Compound; Case; Method; Result
gaseous SnBrI2⁺; singlet, cation of: bromodiiodotin; ωB97X-D3(BJ); "Hirshfeld charge of the tin atom 0.58 e; Hirshfeld charge of the bromine atom 0.05 e; Hirshfeld (stockholder) charge of each I atom 0.18 e"
gaseous SnFBr3; name: tribromofluorotin; ωB97X-D3(BJ); "Hirshfeld charge of the tin atom 0.55 e; Hirshfeld charge of the fluorine atom -0.28 e; Hirshfeld (stockholder) charge of each Br atom -0.09 e"
gaseous SnCl3(NMe2)⁻; doublet, anion of: trichloro(dimethylamido)tin; ωB97X-D3(BJ); "Hirshfeld charge of the tin atom 0.40 e; Hirshfeld (stockholder) charge of each Cl atom -0.35 e; partial charge of the N(CH₃)₂ ligand by Hirshfeld partitioning -0.33 e; Hirshfeld spin on Sn 0.44; lowest Hirshfeld atomic spin density among the Cl atoms 0.13; highest chlorine atomic spin population (Hirshfeld) 0.19"
gaseous Sn(SiH3)4; name: tetrakis(silyl)tin; ωB97X-D3(BJ); "Hirshfeld charge of the tin atom 0.08 e; Hirshfeld charge on each silyl ligand -0.02 e"
gaseous SnClI3; name: chlorotriiodotin; ωB97X-D3(BJ); "Hirshfeld charge of the tin atom 0.35 e; Hirshfeld charge of the chlorine atom -0.18 e; Hirshfeld (stockholder) charge of each I atom -0.06 e"
gaseous Sn(SiH3)3; name: tris(silyl)tin; ωB97X-D3(BJ); "Hirshfeld charge of the tin atom 0.09 e; Hirshfeld charge on each silyl ligand -0.03 e; Hirshfeld spin on Sn 0.72; Hirshfeld spin population on each silyl ligand 0.10"
gaseous SnH3⁻; singlet, anion of: tin trihydride; ωB97X-D3(BJ); "Hirshfeld charge of the tin atom -0.41 e; Hirshfeld (stockholder) charge of each H atom -0.20 e"
gaseous SnCl3(SMe)⁺; doublet, cation of: trichloro(methanethiolato)tin; ωB97X-D3(BJ); "Hirshfeld charge of the tin atom 0.61 e; minimum Hirshfeld charge on a single Cl atom -0.06 e; most positive Hirshfeld charge on a single Cl atom -0.04 e; Hirshfeld charge on the methanethiolato ligand 0.55 e; Hirshfeld spin on Sn 0.03; lowest Hirshfeld atomic spin density among the Cl atoms 0.00"
gaseous SnCl2(NHMe2); name: dichloro(dimethylamine)tin; ωB97X-D3(BJ); "Hirshfeld charge of the tin atom 0.32 e; Hirshfeld (stockholder) charge of each Cl atom -0.30 e; Hirshfeld charge on the dimethylamine ligand 0.28 e"
gaseous SnEtCl; name: chloro(ethyl)tin; ωB97X-D3(BJ); "Hirshfeld charge of the tin atom 0.42 e; ethyl group Hirshfeld charge q(Et) -0.16 e; Hirshfeld charge of the chlorine atom -0.26 e"
gaseous SnCl3(OtBu)⁻; doublet, anion of: (tert-butoxo)trichlorotin; ωB97X-D3(BJ); "Hirshfeld charge of the tin atom 0.42 e; minimum Hirshfeld charge on a single Cl atom -0.36 e; most positive Hirshfeld charge on a single Cl atom -0.31 e; Hirshfeld (stockholder) charge of the t-butoxy moiety -0.39 e; Hirshfeld spin on Sn 0.44; lowest Hirshfeld atomic spin density among the Cl atoms 0.09"
gaseous SnFI2; name: fluorodiiodotin; ωB97X-D3(BJ); "Hirshfeld charge of the tin atom 0.44 e; Hirshfeld charge of the fluorine atom -0.30 e; Hirshfeld (stockholder) charge of each I atom -0.07 e; Hirshfeld spin on Sn 0.51; Hirshfeld spin on F 0.06; Hirshfeld atomic spin population of each I 0.21"